First-principles data

formula  system  theory  remark  segregation energy ΔE_seg from a bulk Ru substitutional site (negative if bound) [eV]
Si at the (213̄1) twin interface of hcp Ru  preferred interstitial site, areal solute density 1/0.93 nm⁻²  r²SCAN  this method missed its lab check  -0.72